DFT results

Within LDA, Ru (Im-3m) is found to have a density of states N(E) averaged over approximately E_F ± 0.2 eV of 1.855 states/eV per atom and an avg. Fermi velocity v_F of 3.848 10⁵ m/s.
ordered Hf0.5Zr0.5O2 (Cmmm) was studied in GW (G0W0@LDA), where its calculated smallest valence-to-conduction band gap at the same k-point equals 5.439 eV.
Within GGA-PBE, ZrSiO4 (P-4m2) (on the lattice of ZrTiO4) is found to have an average nearest-neighbor distance ⟨d_NN⟩ of 1.953 angstrom and an average distance from the Si site to its 4 nearest neighbors of 1.911 angstrom.
Within GGA-PBEsol, InLiH2F2 (R3m) (at 6 GPa) is found to have a hole effective mass (harmonic mean over directions) of 0.731 m_0.
Pr6IrNi6Ga16 (Fm-3m) was studied in GGA-PBE, where its ΔH_f equals -0.49 eV atom⁻¹.
Within revTPSS, ordered Sc0.25In0.25Al0.5N (I-4) (-1% biaxial strain in the (001) plane) is found to have a calculated E_gap of 2.49 eV.
FeAs (P63/mmc) was studied in GGA-PBE (remark: not the ground state), where its ΔH_f equals -0.13 eV atom⁻¹. In the lab, FeAs (westerveldite, Pnma) shows a formation enthalpy of -43.51 kJ/mol (298.15 K).
ZnSiN2 (P3m1) (-0.75% biaxial strain in the (0001) plane) was studied in PET-OMat-S (machine-learned potential) (remark: without LO-TO splitting), where its highest-frequency Γ mode without LO–TO splitting equals 982 1/cm.
Within PET-OMat-S (machine-learned potential), Ag4Pd3Pt2Fe3 (P2/m) (remark: not the ground state; without LO-TO splitting) is found to have a highest-frequency Γ mode without LO–TO splitting of 204 1/cm.
Within optB88-vdW, ordered Zr0.5Ti0.5NI (Pmm2) (-1.6% uniaxial strain along [100]) is found to have a V/N of 22.8 A^3/atom.
Within r²SCAN+rVV10, MgCoO2 (Pmn21) (remark: not the ground state) is found to have a calculated E_gap of 0.87 eV.
ordered ZnGa1.5Al0.5O4 (R-3m) (+1.5% biaxial strain in the (0001) plane) was studied in GGA-PBE (remark: doubtful), where its hole effective mass (harmonic mean over directions) equals 1.430 m_0.